Computed values

Formula; Case; Functional; Remark; Total electron-impact ionization cross section at 12 eV [Å²]; Total electron-impact ionization cross section at 15 eV [Å²]; Total electron-impact ionization cross section at 20 eV [Å²]; Total electron-impact ionization cross section at 30 eV [Å²]; Total electron-impact ionization cross section at 50 eV [Å²]; Total electron-impact ionization cross section at 70 eV [Å²]
gaseous AlH3(thf); name: trihydrido(tetrahydrofuran)aluminium; binary-encounter-Bethe (BEB) theory on G0W0 levels//ωB97X-D3(BJ); not checked against measurements; 0.750; 2.55; 6.21; 11.5; 15.6; 16.4
gaseous B(CF3)2; name: bis(trifluoromethyl)boron; binary-encounter-Bethe (BEB) theory on G0W0 levels//ωB97X-D3(BJ); not checked against measurements; 0.0649; 0.264; 1.46; 4.85; 8.81; 10.5
gaseous IrFCl3; name: trichlorofluoroiridium; binary-encounter-Bethe (BEB) theory on G0W0 levels//ωB97X-D3(BJ); not checked against measurements; 0.142; 1.83; 5.57; 10.8; 15.2; 16.3
gaseous TiCl4(PH3); name: tetrachloro(phosphine)titanium; binary-encounter-Bethe (BEB) theory on G0W0 levels//ωB97X-D3(BJ); not checked against measurements; 0.469; 3.40; 9.04; 16.2; 21.5; 22.2
gaseous CF3CHO; name: trifluoroacetaldehyde; binary-encounter-Bethe (BEB) theory on G0W0 levels//ωB97X-D3(BJ); not checked against measurements; 0.0122; 0.187; 1.10; 3.55; 6.40; 7.62
gaseous SiOI2; name: diiodooxosilicon; binary-encounter-Bethe (BEB) theory on G0W0 levels//ωB97X-D3(BJ); not checked against measurements; 0.750; 3.14; 6.75; 11.2; 14.2; 14.4
gaseous BCl2(dmae); name: dichloro(2-dimethylaminoethoxy)borane; binary-encounter-Bethe (BEB) theory on G0W0 levels//ωB97X-D3(BJ); not checked against measurements; 0.723; 3.02; 8.07; 15.7; 22.2; 23.6
gaseous MnOBr; name: bromooxomanganese; binary-encounter-Bethe (BEB) theory on G0W0 levels//ωB97X-D3(BJ); "not checked against measurements; spin-contaminated"; 0.362; 1.69; 3.82; 6.50; 8.65; 9.14
gaseous OsO2Cl; name: chlorodioxoosmium; binary-encounter-Bethe (BEB) theory on G0W0 levels//ωB97X-D3(BJ); not checked against measurements; 0.228; 1.11; 3.49; 6.91; 9.98; 10.8
gaseous Si(GeH3)Cl3; name: trichloro(germyl)silane; binary-encounter-Bethe (BEB) theory on G0W0 levels//ωB97X-D3(BJ); not checked against measurements; 0.197; 2.37; 6.92; 12.9; 17.1; 17.6
gaseous [AlBr3]2; name: aluminium tribromide dimer; binary-encounter-Bethe (BEB) theory on G0W0 levels//ωB97X-D3(BJ); not checked against measurements; 0.866; 5.62; 13.5; 22.9; 29.0; 29.3
gaseous ScCl2I; name: dichloroiodoscandium; binary-encounter-Bethe (BEB) theory on G0W0 levels//ωB97X-D3(BJ); not checked against measurements; 0.739; 3.49; 7.53; 12.3; 15.4; 15.6
gaseous CHF2Br; name: bromodifluoromethane; binary-encounter-Bethe (BEB) theory on G0W0 levels//ωB97X-D3(BJ); not checked against measurements; 0.107; 0.888; 2.37; 4.91; 7.27; 7.99
gaseous CF2ClI; name: chlorodifluoroiodomethane; binary-encounter-Bethe (BEB) theory on G0W0 levels//ωB97X-D3(BJ); not checked against measurements; 0.477; 1.87; 4.28; 7.93; 11.0; 11.7
gaseous HfH3Cl; name: chlorotrihydridohafnium; binary-encounter-Bethe (BEB) theory on G0W0 levels//ωB97X-D3(BJ); not checked against measurements; 0.188; 1.75; 4.33; 7.28; 9.16; 9.36
gaseous W(iPr)F5; name: pentafluoro(isopropyl)tungsten; binary-encounter-Bethe (BEB) theory on G0W0 levels//ωB97X-D3(BJ); not checked against measurements; 0.101; 0.698; 3.83; 9.66; 15.4; 17.5